Computed values

reaction HfCl₂(OH)₂(g) + e⁻ → HfCl(OH)₂(g) + Cl⁻(g)
functional: ωB97M-V//ωB97X-D3(BJ)
remark: not checked against measurements
E_th (thermochemical, 0 K): 1.76 eV